DFT results

HSE06 hybrid DFT run on 3C-SiC, tantalum hopping between interstitial positions, 1+ charge state (remark: r2SCAN's barrier changed by -0.30 eV from the smaller supercell to the larger, so it may not be converged in the cell's size; In r2SCAN, at the lowest form, the triplet lies only +0.33 eV from the closed shell before it relaxes, and it has a path only in the smaller cell; In earlier runs, with the minimum in another orientation, r2SCAN's value in the smaller cell differed from the larger cell's by 0.22 eV; this method missed its lab check) finished: migration barrier in all three dimensions = 1.27 eV
r2SCAN meta-GGA run on polar orthorhombic HfO₂, aluminum hopping between interstitial positions, 3+ charge state (remark: 1 of the search's elastic bands or relaxations gave no result, which could hide a lower path) finished: migration energy barrier along the [0 0 1] direction = 2.13 eV, diffusion barrier in the (0 1 0) plane (upper limit) = 2.86 eV, upper bound for the barrier height of long-range 3-D migration = 3.81 eV